DFT results

Formula	Case	Method	Remark	Result
hydrogen-passivated silicon (001) 2×1 surface having SB steps without rebonded edge atoms	reaction H* + H* → H2(g) (recombinative desorption) at two neighbouring atoms of a step's edge (Ge-H and Ge-H), 4.73 nm² cell	RPBE//r²SCAN+rVV10	not checked against measurements; a state with two lone dangling bonds may have a lower, spin-polarized form; includes a rearrangement after desorption; its electronic state is in doubt	desorption energy of the gaseous product -0.13 eV
glassy phosphosilicate network of composition Si32P4O74 with 0.125 P atoms per Si	one CO2 molecule, at one cell's bottleneck, in a ring of 8 Si, 2 P and 10 O atoms, centred 2.21 Å from the nearest atom of the undisturbed glass, closest contact C to O 2.60 Å, at the transition state	r²SCAN+rVV10	the glass is a bond-switching model	Bader charge of the molecule -0.03 e; longest bond length in the molecule 1.170 Å; largest displacement of an atom of the glass 1.00 Å; strain energy of the glass 0.60 eV
amorphous SiO2 with a surface OH density of 4.1 nm⁻²	O atom (in a molecule with no bond to the surface; bonded to H and O; donating an H bond to O; one of 2 alike) of intact adsorbed H2O2, coverage 0.69 per nm²	r²SCAN on r²SCAN+rVV10 geometries	one small patch, and a learned potential made the glass; the surface is metastable, as it has a lower form	Bader charge of O (ground state) -0.60 e; range of the initial-state O 1s shifts over the like atoms (highest less lowest) 0.22 eV
pristine Ru(0001)	band of the rock of CH3 bonded to Si (mixed with the rock of CH3 bonded to Ru and Si; one mode per cell) at the reacting site before the step Cl* + SiMe3* → SiMe3Cl (earlier: SiMe3Cl dissociates at its bond to Cl), 1.0 nm² cell	r²SCAN+rVV10	-	share of the named motion in the band 64 %
polar orthorhombic (Pca21) Hf0.5Zr0.5O2 with Tb on 12.5% of the cation sites and compensating vacancies on 3.12% of the O sites	stress-free, one quasi-random Hf14Zr14Tb4O62 cell, single domain, axis 1 the long one and 3 along the polarization as counted from fluorite	r²SCAN	not checked against measurements; functionals disagree widely	piezoelectric constant d33 -0.7 pm/V; piezoelectric constant d33,f of a clamped film (along c) -1.47 pm/V
the gas-phase dissociative electron attachment e⁻ + B(allyl)Me2 → B(allyl)Me + CH3⁻	-	ωB97M-V//ωB97X-D3(BJ)	not checked against measurements	thermochemical threshold energy at 0 K 3.60 eV
amorphous In-Ga-Zn oxide (In:Ga:Zn = 3:1:2)	O atom (bonded to 2 In, 1 Ga and 1 Zn; 3.63 Å from the defect) at interstitial H (charge -1; as a hydroxyl; nearest metals Ga at 2.4 Å, In at 2.6 Å, Zn at 2.7 Å, In at 2.7 Å and In at 2.9 Å)	HSE06 on r²SCAN geometries	such values missed their lab check; a learned potential made the glass; metals trap two of the electrons, and in HSE06 such forms are almost never as stable as charge +1; includes a lasting rearrangement of the glass	quadrupole coupling C_Q of ¹⁷O -2.22 MHz
bare Mo(110)	O atom (bonded to Ru) of intact adsorbed RuO4, coverage 0.89 per nm²	r²SCAN on r²SCAN+rVV10 geometries	partly dissociated, with a bond stretched by over 18%; at best metastable, as a reacted form is lower	Bader charge of O (ground state) -0.62 e
a regular Ge-Ge bond near the interface of GeO2 on Ge(001)	1.1 Å into the Ge from interface 1, total charge 0, reaction: Ge-Ge + H2 → Ge-H + H-Ge	r²SCAN	one path at one site in one model; the reactants have a lower arrangement; not checked against measurements	forward barrier 2.12 eV; reaction energy (final less initial state) 0.62 eV
OH-terminated amorphous Ta2O5 (4.7 OH nm⁻²)	reaction Ru(dmbd)(CO)3 → Ru(dmbd)(CO)2* + CO (Ru(dmbd)(CO)3 = tricarbonyl(2,3-dimethylbutadiene)ruthenium), 1.27 nm² cell	HSE06-D3(BJ)//r²SCAN+rVV10	not checked against measurements; one patch of a glass that a learned potential made; other bonds change too; the slab has a lower form	reaction energy (from the separated reactants to the adsorbed products) -0.06 eV; reaction energy (from the separated reactants to the separated products) 0.24 eV; desorption energy of the gaseous product 0.29 eV
acetylacetone (enol) adsorbed on a free monolayer of MoS2	coverage 0.72 per nm², intact	r²SCAN+rVV10	-	deformation energy of the surface 0.00 eV; deformation energy of the adsorbate 0.01 eV; interaction energy of the deformed adsorbate and surface -0.54 eV; nonlocal dispersion term of the adsorption energy -0.38 eV
single gas-phase pair of neutral O and Ti atoms	lowest electronic state found	scalar-relativistic r²SCAN	-	energy of the next electron configuration found above the lowest (0.4 Å apart) 0.15 eV; energy of the next electron configuration found above the lowest (0.45 Å apart) 0.82 eV; energy of the next electron configuration found above the lowest (0.6 Å apart) 0.65 eV; energy of the next electron configuration found above the lowest (0.7 Å apart) 0.07 eV; energy of the next electron configuration found above the lowest (0.8 Å apart) 0.73 eV; energy of the next electron configuration found above the lowest (1.2 Å apart) 0.26 eV